Within HISS, an O vacancy with added Cl near the interface of Al2O3 on As-terminated In0.5Ga0.5As(001) (1.0 Å into the amorphous Al2O3 from interface 1, the upper As-terminated (001) face of In0.5Ga0.5As against Al2O3) (remark: one site in one model; one charge is only metastable; the glass itself may hold the carrier; the same calculation in HSE06 missed its lab check) is found to have a (+1/0) charge transition level above the VBM of In₀.₅Ga₀.₅As of 1.07 eV.